Compound	Case	Functional	Remark	Ga 2p binding energy relative to the average for gallium in the defect-free film [eV]
amorphous InGaZnO4 of low density (4.75 g/cm³)	Ga atom (with a share of the trapped electrons; neighbours O at 1.84, 1.87 and 1.90 Å; nearest metal In at 2.61 Å; 1.88 Å from the defect) at an O vacancy (charge 0; the missing O was bonded to 2 In and 1 Ga; nearest metals In at 1.5 Å, Ga at 1.9 Å, Zn at 3.0 Å, In at 3.1 Å and Ga at 3.4 Å)	r2SCAN ΔSCF	not checked against measurements; a learned potential made the glass; includes a lasting rearrangement of the glass	-0.52